Q: What does DFT-r2SCAN give for substitutional tin paired with substitutional tellurium in diamond cubic elemental silicon [Fd-3m, no. 227] (in the q = +2 charge state) (remark: such values missed their lab check; one k-point can split like atoms by about 0.3 eV; the frozen core may make Si's shifts 10 to 20% too large)?
A: The initial-state Si 2p core-level binding-energy shift relative to the perfect crystal, averaged over 3 atoms 3.1 Å from the defect center is 0.56 eV, the initial-state Si 2p core-level binding-energy shift relative to the perfect crystal, averaged over 3 atoms 3.3 Å from the defect center is 1.30 eV, the initial-state Si 2p core-level binding-energy shift relative to the perfect crystal, averaged over 5 atoms 4.1 Å from the defect center is 0.65 eV, the initial-state Si 2p core-level binding-energy shift relative to the perfect crystal, averaged over 3 atoms 4.8 Å from the defect center is 0.46 eV and the initial-state Si 2p core-level binding-energy shift relative to the perfect crystal, averaged over 3 atoms 5.0 Å from the defect center is 0.59 eV.